DFT results

Q³ α-cristobalite SiO2(101) surface (4.9 SiOH nm⁻²), band of the O-H stretch of hydrogen-bonded OH bonded to Si (2 modes per cell) at the reacting site before the step O-Hf(C5H5)(OH)2* + H2O → O-Hf(OH)3* + CpH (earlier: HfCp(NMe2)3 binds at O-H and loses NMe2 as HNMe2, then H2O replaces the grafted group's NMe2 with OH, releasing HNMe2 (twice)), 1.6 nm² surface cell; PBEsol (remark: such values missed their lab check in r2SCAN+rVV10); harmonic wavenumber (intensity-weighted mean): 3080 cm-1